Computed values

crystal & space group & method & phonon contribution to the Helmholtz free energy (T = 50 K) [meV per atom] & phonon contribution to the Helmholtz free energy (T = 100 K) [meV per atom] & phonon contribution to the Helmholtz free energy (T = 200 K) [meV per atom] & phonon contribution to the Helmholtz free energy (T = 298 K) [meV per atom] & phonon contribution to the Helmholtz free energy (T = 600 K) [meV per atom] & phonon contribution to the Helmholtz free energy (T = 1000 K) [meV per atom] \\
\hline
CsLuO$_{8}$W$_{2}$ & P2/c & DFT (r2SCAN) & 66 & 63 & 50 & 30 & -69 & -255 \\